compound, symmetry, case, functional, remark, result
ordered Sn0.5Ge0.5Se2, P2/m, "freestanding sheet, 3L", rev-vdW-DF2, -, work function 5.9 eV
CoAl2, -, "(001) slab, ~8 Å thick, outermost Al replaced by Ru", PBEsol, -, magnetic moment 0.8 μB/atom
LiPdGa2, Fm-3m, "(1 1 0) surface, film 6.6 angstroms in thickness", PBE, -, work function 4.1 eV
ordered ZrSnS2.5Se1.5, Pm, -, PET-OMAD-S+D3(BJ) (machine-learned potential), -, formation energy -1.0 eV/atom
Mg6SiSnGe, Imm2, "(1 0 0) surface, film 9.2 angstroms in thickness", PW91, doubtful: it includes the strain energy of another functional's geometry, surface energy 0.7 J/m2
ordered Al0.5Ga0.5N, P3m1, "(11-20) surface, film 4.8 angstroms in thickness", HSE06@PBE, -, calculated smallest direct gap 2.716 eV
SbGaSe2S, -, freestanding sheet, PBE, -, electron effective mass 0.35 m_e
Y2Pd2Pb, P4/mbm, "(1 0 0) surface, film 3.9 angstroms in thickness", r2SCAN, -, surface energy 1.3 J/m2